Computed values

We ran r2SCAN+rVV10 on ThAu2Rb2Se4 (C2/m, monoclinic) and found that its volume per atom is 28.2 Å^3/atom.
We ran DFT-r2SCAN on CoMn5 (C2/m, monoclinic) and found that its volume per atom is 13.7 Å^3/atom.